We ran SG4 on orthorhombic La4RuCu2Au (Pmm2, No. 25) and found that its atomic volume is 24.3 Å3/atom.
When cubic CsRbNbI6 (F-43m, No. 216) is calculated with r2SCAN, the density of states N(E) averaged over approximately EF ± 0.4 eV is 0.785 states/eV per atom.
We ran HSE06 on monoclinic Ba4Ca8Al3Pb (Cm, No. 8) (remark: doubtful: it includes the strain energy of another functional's geometry) and found that its ΔE_mix vs. Cmcm BaCa2Al and Cmcm BaCa2Pb is 3.118 meV/atom.
When a Rb atom occupying a K lattice site (3-fold site) in orthorhombic K7NbAs4 (Pmn2_1, No. 31) (1 of 14 replaced) is calculated with PET-OMat-S (machine-learned potential), the substitution energy E_sub is 0.10 eV.